First-principles data

* In2TeS (space group Pmn2_1, #31), (110) face, 7.8 Å thin film: PBEsol electron affinity 4.7 eV
* Al2TeSe, Bi atom occupying a Se lattice site in a sheet, site fraction 1/12: PBE (remark: doubtful) electron affinity 4.9 eV
* MgCdZn2Te4 (space group Cm), (010) surface, 6.6 Å film: LDA electron affinity 3.8 eV
* Si2GeSn (space group P3m1, #156), (11-20) face, H-terminated 4.1 Å slab: PBEsol electron affinity 3.0 eV
* Ga3AsSb2 (space group I-4m2), (100) surface, 8.5 Å film: LDA electron affinity 4.4 eV
* Cd3SeTe2 (space group Imm2, #44), (010) face, 6.9 Å thin film: HSE06@PBE electron affinity 3.7 eV
* BiSb3Se2Te4 (space group Pm, #6), isolated sheet, number of layers: 1: rev-vdW-DF2 (remark: doubtful) electron affinity 3.3 eV
* Al6As4SbP (space group Cm, #8), (010) face, 12.3 Å thin film: HSE06@PBE electron affinity 4.0 eV
* cesium sodium bromide Cs2NaBr3 (space group P-3m1, #164), (11-20) face, 7.1 Å thin film: PBEsol electron affinity 1.7 eV
* Cs2Ga2Br3Cl3 (space group Fmm2), (110) surface, 15.0 Å film: LDA electron affinity 4.6 eV
* In3P2Sb (space group Imm2, #44), (010) face, 19.4 Å thin film: RPBE+D3 electron affinity 4.0 eV
* In2CTe (space group R3m, #160), (11-20) face, 5.9 Å thin film: LDA electron affinity 4.6 eV
* cadmium mercury telluride Cd4HgTe5 (space group I-4, #82), (100) face, 5.1 Å thin film: RPBE electron affinity 3.2 eV
* LaBiI6, neutral Bi vacancy in a sheet, 32-atom cell: HSE06 electron affinity 5.2 eV
* ZrNBr (space group Pmmn, #59), isolated sheet, 2-layer-thick film: PBE+D3(BJ) electron affinity 4.6 eV
* cadmium aluminum hafnium oxide CdAl2HfO6 (space group P-3m1, #164), (11-20) face, 3.4 Å thin film: PBE electron affinity 3.6 eV
* beta-Li2SO4 (space group P21/c), (001) surface, 8.0 Å film: HSE06@PBE electron affinity 0.9 eV
* CaFCl (space group P6_3/mmc, #194), (11-20) face, 7.9 Å thin film: r²SCAN electron affinity 1.2 eV
* SiO2, thin film exposing the (110) face, thickness ≈ 11 Å: HSE06 electron affinity 3.9 eV
* Al5P3As2 (space group Imm2), (100) surface, 7.9 Å film: PBE electron affinity 4.3 eV
* wurtzite CdTe (space group P6_3mc, #186), (10-10) face, 4.0 Å thin film: PW91 electron affinity 3.6 eV [experiment: CdTe (F-43m): electron affinity 4.5 eV (300 K)]
* anatase HfO2, (001) face, 10.5 Å thin film: HSE06@PBE electron affinity 1.6 eV [experiment: HfO2 (phase not stated): electron affinity 2.5 eV]
* MgS (space group P63mc), (10-10) surface, 10.4 Å film: PBEsol electron affinity 3.6 eV
* c-Si, (001) face, H-terminated 21.8 Å slab: PBEsol electron affinity 4.1 eV